slab of Si(110) whose top-layer atoms are each capped with one H, etch step (*Si)(*SiH)2SiCl + HCl(g) → (*Si)(*SiH)SiCl2 + *SiH2 (HCl breaking the Si-Si chain bond), 1.25 nm² surface cell by RPBE//r2SCAN+rVV10 (remark: not checked against measurements) -> adsorption energy E<sub>ads</sub> before reaction (negative = exothermic) 0.01 eV, energy change on forming the product from the separated reactants 1.52 eV
CO<sub>2</sub>(a) → CO(a) + O(a) on the Ni(111) facet by rev-vdW-DF2 (remark: this method missed its lab check) -> activation energy (E<sub>a</sub>) relative to the adsorbed reactant state 0.49 eV, E<sub>TS</sub> − E(gas-phase reactant) 0.33 eV
the gas-phase reaction [GaHCl2]2 → 2 GaHCl2 by a collision-limit estimate on ωB97M(2)//PBE0-D3(BJ) (remark: not checked against measurements) -> upper limit of log10 k∞ (k∞ in s⁻¹) at 200 °C 7.5, upper limit of log10 k∞ (k∞ in s⁻¹) at 300 °C 9.4, upper limit of log10 k∞ (k∞ in s⁻¹) at 400 °C 10.7
AlN(0001) surface with 75% of the surface Al sites terminated by OH and 25% by H<sub>2</sub>O, band of the wag of OH2 bonded to Al (the higher in wavenumber of 2 such; 2 modes per cell), cell area 1.0 nm² by r2SCAN+rVV10 (remark: the slab has an unscreened polarization field; noisy force constants) -> intensity-weighted centroid of the harmonic frequencies 1065 cm^-1, harmonic frequency with H replaced by D 793 cm^-1